Computed values

Ba₂MnZn₂As₂O₂ (I4/mmm, no. 139), spins alternating (110) planes | N12 (remark: doubtful: it includes the strain energy of another functional's geometry) | total energy relative to the ferromagnetically initialized calculation 32.79 meV per Mn atom
TaCo (P2₁/m, no. 11) | r2SCAN | calculated density 14.15 g/cm³ | avg. NN distance rNN 2.529 angstrom | lattice parameter a 3.013 angstrom | unit cell dimension b 3.939 angstrom | unit-cell edge length c 4.976 angstrom | cell angle beta (conventional cell) 107.6 degrees
IrAg₇ (Fm3̄m, no. 225) | LDA (VWN) | DOS within ~0.2 eV of EF 0.416 states/eV per atom
Ba₂UCoS₆ (Fm3̄m, no. 225) | MGGAC | largest atomic spin magnetic moment 1.208 μB
Hf₅C₄N (Immm, no. 71) | MACE-MPA-0 (machine-learned potential) (remark: without LO-TO splitting) | maximum zone-center phonon frequency (no LO-TO splitting) 639 1/cm
NbVRh6 (P-6m2) | LDA (remark: doubtful: it includes the strain energy of another functional's geometry) | formation enthalpy -0.5 eV per atom
LaAu₂ScO₄ (C2/m, no. 12) | GW (G₀W₀@r2SCAN) | calculated bandgap 3.6 eV
ordered Ge₀.₅Sn₂.₅C (Pm, no. 6) | PBEsol | first-shell ⟨d⟩ at the Sn site 2.775 angstrom